First-principles data

1. interstitial hydrogen in low-density amorphous InGaZnO4 (5.53 g/cm³), 168-atom supercell, sample 8, EF at the CBM, referenced to ½H2: DD-PBE0 (remark: a learned potential made the glass; the activation energy is too high, to judge by measurements) E_f + Em (lowest formation energy, long-range migration barrier), q = +1 0.90 eV